Q: What does r2SCAN give for the carbon interstitial (C_i) in the vicinity of the SiO2–4H-SiC(1-100) interface (0.9 Å into the 4H-SiC from interface 1, bonded to 3 C at charge +2, bonded to 3 C + 1 Si at charge -4) (remark: one site in one model; a metastable level in HSE06; includes a wider rearrangement of the stack; the defect moves or rebonds away from this site; the same calculation in HSE06 missed its lab check)?
A: The transition level above valence band of 4H-SiC (0/-1) is 2.50 eV.